First-principles data

scission of surface-bound Zn(C₂H₅)F into surface-bound ZnF and C₂H₅ on Rh(111) by harmonic transition-state theory on optB88-vdW//rev-vdW-DF2 (remark: the same calculation in rev-vdW-DF2 missed its lab check on barriers; the saddle is mainly another motion than the bond's breaking) => log10 of the forward rate constant in s⁻¹ (200 °C) 9.6, log10 of the forward rate constant in s⁻¹ (300 °C) 10.1, log10 of the forward rate constant in s⁻¹ (400 °C) 10.4, log10 of the backward rate constant in s⁻¹ (300 °C, per site at unit coverages) 4.9, log10 of the reaction probability per collision from the gas (300 °C) 0.0
scission of surface-bound CH₃N(CH)CH₂ into surface-bound CH₃NCH and CH₂ on Cu(111) by harmonic transition-state theory on rev-vdW-DF2 (remark: this method missed its lab check on barriers) => log10 of the forward rate constant in s⁻¹ (200 °C) -0.2, log10 of the forward rate constant in s⁻¹ (300 °C) 2.1, log10 of the forward rate constant in s⁻¹ (400 °C) 3.8, log10 of the backward rate constant in s⁻¹ (300 °C, per site at unit coverages) 4.9
reaction of adsorbed cyclo[C(C(CH₂)₂)CHCHC(CH₃)CHCH] with adsorbed O to adsorbed cyclo[C(C(CH₂)₂)CCHC(CH₃)CHCH] and OH on Ru(101̄5) by harmonic transition-state theory on RPBE//rev-vdW-DF2 => log10 of the forward rate constant in s⁻¹ (200 °C, per site at unit coverages) -6.3, log10 of the forward rate constant in s⁻¹ (300 °C, per site at unit coverages) -3.1, log10 of the forward rate constant in s⁻¹ (400 °C, per site at unit coverages) -0.8, log10 of the backward rate constant in s⁻¹ (300 °C, per site at unit coverages) 1.8
dissociation of adsorbed Al(CH₂CHCH₂)Cl into adsorbed Al(CH₂CHCH₂) and Cl on the Al/Ir-terminated IrAl(110) surface by harmonic transition-state theory on rev-vdW-DF2 (remark: this method missed its lab check on barriers) => log10 of the forward rate constant in s⁻¹ (200 °C) 4.2, log10 of the forward rate constant in s⁻¹ (300 °C) 5.9, log10 of the forward rate constant in s⁻¹ (400 °C) 7.1, log10 of the backward rate constant in s⁻¹ (300 °C, per site at unit coverages) 12.8